cobalt metal (No. 194), ledge along [$\bar{1}$2$\bar{1}$0] on the (10$\bar{1}$0)-oriented surface, (30$\bar{3}$1) vicinal slab, no reconstruction, step height 1 layer, terrace width 11.9 Å, short first interlayer spacing on the terrace, second-lowest-energy step-edge termination (PBEsol), minimum coordination number 6 at Co by DFT (PBEsol) (remark: such dipoles came out smaller than the few measured ones) → step dipole moment per period (positive if it lowers the work function) 0.224 D